Computed values

r²SCAN predicts that an O atom (bonded to 2 Ga and 1 Zn; to 1 In, 2 Ga and 1 Zn without the defect; 3.77 Å from the defect) at interstitial H (charge +1; as a hydroxyl; nearest metals Ga at 2.3 Å, In at 2.4 Å, Ga at 2.5 Å, Ga at 2.8 Å and In at 3.0 Å) in amorphous In-Ga-Zn-O (In:Ga:Zn = 2:1:1) (remark: not checked against measurements; a learned potential made the glass; without the cell's charged background, about 0.2 eV higher per unit of positive charge; with the core hole its sign may differ) has an initial-state O 1s core-level binding energy shift relative to the O average in the defect-free film of 0.74 eV and a ΔE_B(O 1s, initial state) with respect to the same site in the defect-free cell of 0.13 eV.